MS0 gives the point defect Se_In^0 in a sheet of InSe2 (supercell size: 24 atoms) (remark: doubtful) a work function of 5.79 eV.